Calculated properties

formation of CH3CH2O* and H* from CH3CH2OH* on the Ir(111) slab with EtCp preadsorbed at a surface density of 1.9 nm⁻², 1.61 nm² cell; RPBE//rev-vdW-DF2 (remark: not checked against measurements); reaction energy (each species adsorbed separately) 0.38 eV
amorphous In-Ga-Zn oxide (In:Ga:Zn = 2:1:3), In atom (bonded to 6 O at 2.14 to 2.27 Å), defect-free, quenched sample 4; r2SCAN meta-GGA (remark: such values missed their lab check, which had only other elements; a learned potential made the glass); quadrupole coupling C_Q of ¹¹⁵In -102 MHz; field-gradient asymmetry η 0.64
the aqueous conversion of [Co(C5H7NO4)(H2O)3] (octahedral, quartet, ligand bound by 1 amine N and 2 carboxyl O) to [Co(C5H7NO4)(H2O)5] (octahedral, quartet, ligand bound by 1 carboxyl O), balanced by liquid water; ligand, in any protonation state: L-glutamate; ωB97M-V/SMD//B3LYP-D4 with 12 explicit outer waters and a learned potential's vibrations (remark: not checked against measurements; unsure by about 10 kJ/mol); standard Gibbs energy change at 25 °C 16.0 kJ/mol
quartz (silica) (P3221, #154), Zr replacing Si neighboring a Cu interstitial defect (Zr_Si–Cu_i), charge +1; r2SCAN meta-GGA (remark: such values missed their lab check); initial-state O 1s binding-energy shift from the perfect crystal (mean over 2 atoms 1.5 Å from the defect's centre) 1.34 eV; initial-state O 1s binding-energy shift from the perfect crystal (mean over 2 atoms 2.9 Å from the defect's centre) 0.55 eV; initial-state Si 2p binding-energy shift from the perfect crystal (mean over 2 atoms 2.9 Å from the defect's centre) 0.72 eV; initial-state O 1s binding-energy shift from the perfect crystal (mean over 2 atoms 3.3 Å from the defect's centre) 1.62 eV; initial-state O 1s binding-energy shift from the perfect crystal (mean over 2 atoms 3.7 Å from the defect's centre) 0.79 eV; initial-state Si 2p binding-energy shift from the perfect crystal (mean over 2 atoms 3.8 Å from the defect's centre) 0.50 eV
near-interface In vacancy at Al2O3 on cation-terminated In0.5Ga0.5As(001), 0.3 Å into the In0.5Ga0.5As from interface 2, the lower cation-terminated (001) face of In0.5Ga0.5As against Al2O3, at a site bonded to 2 As + 3 O; HSE06 hybrid DFT (remark: one site in one model; one charge is only metastable; the defect moves or rebonds away from this site; includes a wider rearrangement of the stack; not converged with the cell's size; this method missed its lab check); transition level above valence band of In0.5Ga0.5As (+2/+1) -0.66 eV; transition level below conduction band of In0.5Ga0.5As (+2/+1) 1.18 eV; transition level above valence band of amorphous Al2O3 (+2/+1) 1.27 eV; transition level below conduction band of amorphous Al2O3 (+2/+1) 4.17 eV; transition level above valence band of In0.5Ga0.5As (+1/0) 0.82 eV; transition level below conduction band of In0.5Ga0.5As (+1/0) -0.30 eV
LiF(100), ligand transfer F* + AlCl3 → Cl* + AlFCl2, which hands Cl to a top Li atom (originally bonded to 5 F), 1.18 nm² cell; RPBE//r2SCAN+rVV10 (remark: not checked against measurements); adsorption energy before reaction (negative if bound) -0.93 eV; reaction energy (from the separated reactants to the separated products) 0.24 eV; reaction energy (from the separated reactants to the adsorbed products, before desorption) -0.57 eV; desorption energy of the gaseous product 0.80 eV
the transition state of the gas-phase ligand exchange WH2Cp2 + BCl3 → WHCp2Cl + BHCl2, singlet path; ωB97X-D3(BJ); B-H distance (forming bond) 1.22 Å; B-H Mayer bond order (forming bond) 0.75
ZB indium phosphide, H interstitial defect (H_i), charge 0, spin 1/2, about C3v symmetry, nucleus: In with 3 P at 2.58 Å, with the most spin; r2SCAN on HSE06 geometries (remark: this charge is never the stable one; the isotropic part lacks core polarization; in a test radical the isotropic part was over 25% off the all-electron value); isotropic ¹¹⁵In hyperfine coupling a 3518 MHz; axial ¹¹⁵In hyperfine coupling b (A∥ = a + 2b) 109 MHz
a free-standing (111) film of 5 cation layers cut from cubic (Fm-3m) HfO2, with 1 HF taken up on each face per 44 Å² cell; PBEsol on r2SCAN+rVV10 geometries (remark: not checked against measurements; the film left that phase as it relaxed, and what it became depends on the search; sensitive to the arrangement of H); magnitude of the difference between its faces' vacuum levels 0.00 eV
monoclinic gallium(III) oxide, Al replacing Ga neighboring Li replacing Ga (Al_Ga–Li_Ga), charge 0, spin 1, on the Ga site with 4 O at a mean 1.84 Å and the Ga site with 6 O at a mean 2.00 Å, about C1 symmetry, nucleus: Ga with 4 O at 1.81 to 1.89 Å, 1.89 Å from the atom with the most spin; DD-PBE0 on HSE06 geometries (remark: the isotropic part lacks core polarization); isotropic ⁶⁹Ga hyperfine coupling a -40.2 MHz; axial ⁶⁹Ga hyperfine coupling b (A∥ = a + 2b) 0.64 MHz
reaction NH* → H* + N* on Al/Cu-terminated η2-CuAl(001) (axes b < c < a); harmonic transition-state theory on RPBE//rev-vdW-DF2; log10 of the forward rate constant in s⁻¹ (200 °C) -5.6; log10 of the forward rate constant in s⁻¹ (300 °C) -2.4; log10 of the forward rate constant in s⁻¹ (400 °C) -0.1; log10 of the backward rate constant in s⁻¹ (300 °C, per site at unit coverages) 2.3
one gallium atom on free-standing monolayer 1H-MoSe2 with oxygen in place of one selenium of the upper face; rev-vdW-DF2 on r2SCAN+rVV10 geometries (remark: the same calculation in r2SCAN+rVV10 missed its lab check); binding energy (at its deepest site, against the free atom, positive if bound) 1.68 eV; energy relative to the free atom (at the transition state for passing through) 2.15 eV; energy relative to an adatom on the pristine sheet (at its deepest site) -0.55 eV; energy relative to an adatom on the pristine sheet (at the transition state for passing through) 3.28 eV